DFT results

r2SCAN gives the Pdᵢ defect in ZnZr₆N₄ [Cmcm] (remark: with one Zn atom pushed out of its site) a volume that one added Pd atom takes up of 18.9 Å³.